Calculated properties

Crystal; Space group; Case; Method; Result
Mg2BN2Br; -; (010)-cut slab, thickness t ≈ 10 Å; vdW-DF3-opt2; computed Eg^dir 2.197 eV
IrRaNaH6; F-43m; -; DFT-HSE06; computed band gap 4.53 eV
YMn2GeSi; -; (100) film, about 8 Å thick, with Fe for the outermost Mn; DFT-PBEsol; "density of states within about 0.2 eV of the Fermi energy 0.708 states/eV per atom; spin polarization ratio near the Fermi energy -18.05 %; max. atomic spin moment ms 1.877 Bohr magnetons"
MoRuGe4; P21/m; (100) surface, 18.9 Å film; DFT (LDA); workfunction 4.79 eV
Sn2RhCa (001) surface; Cmcm; 7.5-Å-thick slab; DFT-PBEsol; workfunction 3.98 eV
SnAuHf4N2; P-6m2; neutral point defect V_Sn, 32-site supercell; DFT-r2SCAN; "mean radial shift ⟨Δr⟩ of the defect's first neighbours (negative if inward) -0.019 Å; largest displacement magnitude among host-lattice atoms 0.089 Å"
Ga8Ni3Ca3; P-1; point defect Si_Ga (7-fold site), 1 of 16 replaced; DFT-PBEsol; energy of substitution 0.03 eV
GaZnNO (010) surface; Pmc21; 11.2-Å-thick slab; DFT-r2SCAN; computed band gap 1.50 eV
PtS2 (platinum disulphide); Pnnm; -; DFT-r2SCAN; density of states within about 0.4 eV of the Fermi energy 0.454 states/eV per atom
Ca3Zn2Ge4; C2/m; (010) surface, 6.3 Å film; DFT-HSE06; computed band gap 0.00 eV
CrW8 (110) surface; I4/mmm; 13.2-Å-thick slab; DFT-r2SCAN; "mean nearest-neighbor separation 2.654 Å; distance between the top and bottom atomic planes of the slab 10.94 Å; shortest interatomic distance 2.595 Å"
AgYS2; P-421m; -; BEEF-vdW; electron effective mass 0.42 m_e